CdPbN2 in I-42d by HSE06 -> calculated energy gap 0.00 eV
rhombohedral barium metatitanate, (0001)-plane biaxial strain: +1.6% by HSE06 -> calculated energy gap 4.06 eV; vs measured: unstrained BaTiO3 (perovskite, P4mm): band gap 3.3 eV (approximate)
Ga2AsSb in Cm, -1.5% uniaxial strain along [100] by LDA (remark: doubtful: the gap is so narrow that the bands may be crossed or inverted) -> calculated energy gap 0.03 eV; vs measured: unstrained GaAs0.5Sb0.5 (alloy, F-43m): band gap 0.81 eV
In2SnTe in I-42d, #122 by LDA -> calculated energy gap 0.00 eV